First-principles data

According to AM05, Cu$_{5}$PO$_{4}$Te (No. 129) has a mean electron effective mass of 0.25 electron masses. According to PBEsol, BiSbTe2Se2 (Cm) has a mean electron effective mass of 0.20 electron masses. At the rev-vdW-DF2 level, Mo3SSe5 (Cm) (remark: doubtful) shows a mean electron effective mass of 0.60 electron masses. At the r²SCAN level, GaB$_{4}$N$_{3}$P$_{2}$ (No. 160) shows a mean electron effective mass of 0.45 electron masses. At the LDA level, SiBi4Se7 (P-3m1) (remark: doubtful: the gap is so narrow that the bands may be inverted) shows a mean electron effective mass of 0.15 electron masses. According to PBEsol+D3(BJ), C$_{7}$H$_{7}$NO$_{2}$Se$_{4}$ (No. 14) (remark: doubtful) has a mean electron effective mass of 3.33 electron masses. According to rev-vdW-DF2, HfSn4Se10 (P-3m1) (+1.5% biaxial strain in the (0001) plane) (remark: doubtful: the gap is so narrow that the bands may be inverted) has a mean electron effective mass of 0.39 electron masses. According to r²SCAN, SrBi$_{2}$O$_{6}$ (No. 162) has a mean electron effective mass of 0.41 electron masses. According to rVV10, C$_{4}$H$_{9}$NO$_{2}$Se (No. 2) (uniaxial strain ε = -1% along [010]) (remark: doubtful) has a mean electron effective mass of 2.26 electron masses. According to r2SCAN+D3(BJ), monoclinic benzene (C$_{6}$H$_{6}$) has a mean electron effective mass of 1.42 electron masses. At the r2SCAN+SOC level, ordered Sc$_{0.6}$In$_{0.4}$N (No. 71) shows a mean electron effective mass of 0.34 electron masses. At the HLE17 level, C$_{2}$H$_{6}$Hg (No. 14) (applied [001]–[010] shear of +2.25%) shows a mean electron effective mass of 1.51 electron masses. According to MS2, Mg2RuH6 (Fm-3m) has a mean electron effective mass of 0.75 electron masses. At the HSE06 level, alpha-cristobalite silica (No. 92) (applied [001]–[100] shear of +2.25%) shows a mean electron effective mass of 0.55 electron masses. Experimentally, SiO2 (amorphous) has an electron mass of 0.5 m_e (film, tunnelling effective mass, thermally grown thin oxide, Fowler-Nordheim tunnelling). According to AM05, Zn$_{2}$HgS$_{2}$Te (No. 119) has a mean electron effective mass of 0.07 electron masses. At the GLLB-SC level, GeSi$_{5}$ (No. 164) (uniaxial strain ε = +2% along [0001]) shows a mean electron effective mass of 0.28 electron masses.